Computed values

hybrid DFT (HSE06) predicts that regular In-O bond near the a-Al2O3/a-In3GaZn2O8 interface (3.3 Å into the amorphous In3GaZn2O8 from interface 2, total charge 0, reaction: In-O + H2 → In-H + H-O) (remark: one path at one site in one model; the bonds that change differ from those named; an end point may not be fully relaxed; the path dips below its end; not checked against measurements) has a reaction energy (final less initial state) of -0.01 eV.

DFT (r2SCAN) predicts that the polar o-phase of HfO2 (Pca2₁) ((011) film at -3% biaxial strain, single domain, axis 1 the long one and 3 along the polarization as counted from fluorite) (remark: not checked against measurements) has a piezoelectric constant d33,f of a clamped film (along its normal) of 0.01 pm/V.

PBEsol + Landauer transport gives the O impurity in a Σ7 [-111](321) symmetric tilt boundary of BCC W (interstitial, 5.32 solute atoms per nm²) (remark: the same calculation in r2SCAN missed its lab check on pure metals' clean boundaries; the solute changed the boundary's structure; may not be converged) a specific resistance added to the clean boundary's of 0.6 fΩ m², a specific resistance of 1.70 fΩ m², a mean electron reflection probability of 60.9 % and a Landauer conductance per area of 0.3579 ×10¹⁵ S/m².

RPBE predicts that substitutional ruthenium in ferrite (Fe) (remark: this method missed its lab check) has a relaxation volume of 5.1 Å³, a slope of the formation energy with tensile biaxial strain in the (110) plane of -63 meV/% and a slope of the formation energy with tensile strain under uniaxial stress along [100] of -17 meV/%.